First-principles data

formula, case, theory, remark, result
substitutional Sb impurity at a lattice site 2.3 Å beneath the (111) surface of Pd, -, rev-vdW-DF2, -, z(Sb) − z(top atoms of clean surface) -2.15 angstrom; off-site displacement of Sb 0.11 angstrom; distance between Sb and the closest Pd atom 2.75 angstrom; Bader charge of the antimony atom 0.84 e; largest atomic displacement in the host lattice 0.08 angstrom
underdense amorphous InGaZnO₄ of density 4.75 g/cm³, "O atom (bonded to 2 In, 1 Ga and 1 Zn at 1.92 to 2.44 Å), defect-free, quenched sample 5", r2SCAN with semicore states, such values missed their lab check; a learned potential made the glass, ¹⁷O quadrupole coupling constant (C_Q) -2.45 MHz